First-principles data

Lu8O8H7F (space group R3m) | HSE | formation enthalpy -2.55 eV per atom
Cs4CuAg3O4 (space group No. 42) | GGA-PBEsol | formation enthalpy -0.84 eV per atom
Sr2CaPbS4 (space group P2/m) | r²SCAN+rVV10 | formation enthalpy -2.08 eV per atom
CaAg2In (space group P63/mmc) | WC (remark: doubtful: it includes the strain energy of another functional's geometry) | formation enthalpy -0.33 eV per atom
V3GaC (space group No. 63) | MACE-MPA-0 (machine-learned potential) | formation enthalpy -0.45 eV per atom
NiPd2Si4 (space group No. 12) | GGA-PBEsol | formation enthalpy -0.43 eV per atom
eulytite (Bi4Si3O12) | revTPSS (remark: doubtful: it includes the strain energy of another functional's geometry) | formation enthalpy -2.04 eV per atom
BaSrAu4Al2Sn2 (space group No. 74) | SOGGA11 | formation enthalpy -0.68 eV per atom